formula, space group, case, method, remark, result
monoclinic hafnia, No. 14, "carbon–nitrogen defect pair (C_{O}–N_{O}), charge +1, at a 3-fold site of O, C1 symmetry, atom: the defect's C, with 1 N and 3 Hf as neighbours", r2SCAN meta-GGA, -, Einstein frequency along the stiffest axis (all other atoms fixed) 1133 cm^-1; second-highest vibrational wavenumber from the single-atom partial Hessian (all other atoms frozen) 481 cm^-1; lowest principal Einstein frequency of the atom with the rest of the lattice held fixed 445 cm^-1
amorphous InGaZnO4 of low density (4.75 g/cm³), -, "O atom (bonded to 3 In at 2.06 to 2.10 Å), defect-free, quenched sample 1", HSE06 on r2SCAN geometries, such values missed their lab check; a learned potential made the glass, ¹⁷O QCC (C_Q) 4.06 MHz
amorphous SiO2 with 4.1 OH per nm², -, "C atom (in C6H20AlN3; bonded to 3 H and N; C-N 1.45 Å; one of 2 alike) of reacted Al(NMe2)3 (turned into C6H20AlN3 (with H2 from the slab, on O)), coverage 0.69 per nm²", PBEsol ΔSCF on r2SCAN+rVV10 geometries, "not checked against measurements; one small patch, and a learned potential made the glass; the surface is metastable, as it has a lower form; other products may be lower", C 1s core-level shift (CLS) with respect to carbon bonded to 3 H and one N in the free tris(dimethylamido)aluminium molecule 0.00 eV
bare Ru(0001), -, "reaction Hf(MeCp)2Me(OMe) → Hf(MeCp)2(OMe)* + Me* (Hf(MeCp)2Me(OMe) = methoxo(methyl)bis(methylcyclopentadienyl)hafnium) at a full inhibitor layer of acetylacetone (enol) (bound by Hacac → C5H7O2* + ½ H2; 2.5 per nm²), 1.57 nm² cell", optB88-vdW//r2SCAN+rVV10, not checked against measurements, "reaction energy to the adsorbed products, relative to the separated reactants -0.72 eV"